First-principles data

Li2TlICl2 (No. 121) by DFT-LDA => CBM effective mass 0.47 m₀